First-principles data

DFT-r2SCAN predicts that HfIr4Zn2Ga (P4/mmm) has an interband imaginary permittivity ε″ at 0.5 eV of 23, an interband imaginary permittivity ε″ at 0.75 eV of 19, an interband imaginary permittivity ε″ at 1 eV of 16, an interband imaginary permittivity ε″ at 1.25 eV of 16, an interband imaginary permittivity ε″ at 1.5 eV of 18 and an interband imaginary permittivity ε″ at 2 eV of 15.